formula, space group, system, method, remark, result
(101) facet of SiO₂ in the α-cristobalite phase capped with 4.9 F per nm², -, "surface F atom (bonded to Si, and to Hf of the adsorbate; level with the adsorbate-free surface's top heavy atom) beside intact adsorbed HfCl4, coverage = 0.61/nm2", HSE06 ΔSCF on r²SCAN+rVV10 geometries, "its lab check passed, but had no case like this", F 1s XPS binding energy referred to the vacuum level of the surface before adsorption and calibrated to a single measured peak 693.66 eV
clean Cu(111) surface, -, "Ru atom (in C8H8O2Ru; bonded to 6 C, and to 3 Cu of the surface) of reacted tricarbonyl(1,3-cyclohexadiene)ruthenium (split into C8H8O2Ru (on Cu) and CO (on Cu)), coverage = 1.14/nm2", RPBE ΔSCF on r²SCAN+rVV10 geometries, not checked against measurements; other products may be lower; less sure for a transition metal in a compound, "core-level Ru 3d5/2 binding-energy shift (relative to Ru bonded to 7 C in gaseous Ru(chd)(CO)3, after adding the adsorbate-free surface's work function) -2.15 eV"
hydroxylated m-HfO₂(1̄11) slab with 2.3 singly coordinated and 2.3 bridge-bonded OH groups per nm² of surface, -, "Si atom (bonded to 4 O, and to 2 O of the surface) of intact adsorbed Si(OEt)4, coverage = 0.76/nm2", r²SCAN+rVV10, -, distance from Si to its nearest bonded O neighbour 1.70 Å; longest Si–O bond 1.83 Å; distance from Si to the nearest surface O atom 1.83 Å; longest Si–O bond length to the surface 1.85 Å; z − z(top heavy atom of the adsorbate-free surface) 0.6 Å
rutile SnO₂, P4₂/mnm, O-site N, DFT (r2SCAN), -, "unpaired-electron count n_unp at a net charge of 0 1; unpaired-electron count n_unp at a net charge of -1 0.0; m_loc(N), q = 0, PAW-sphere projection 0.61 μ_B"